{"formula": "LuCr2Si2", "sg": "I4/mmm, No. 139", "xc": "DFT (r2SCAN)", "magnetic moment [Bohr magnetons per atom]": 0.0}
{"formula": "CrVO4-type TiPO4", "sg": "Cmcm", "xc": "DFT (r2SCAN)", "maximum local magnetic moment [μB]": 0.66, "saturation magnetisation μ_0M_s [T]": 0.00, "energy change from FM to the most stable non-FM ordering [meV per magnetic atom]": -38}
{"formula": "BaSc2Te4", "sg": "Pnma, No. 62", "xc": "r2SCAN+rVV10", "volume per atom [Å³/atom]": 32}
{"formula": "In6WO12", "sg": "R-3, No. 148", "xc": "DFT (r2SCAN)", "magnetic moment [Bohr magnetons per atom]": 0.0}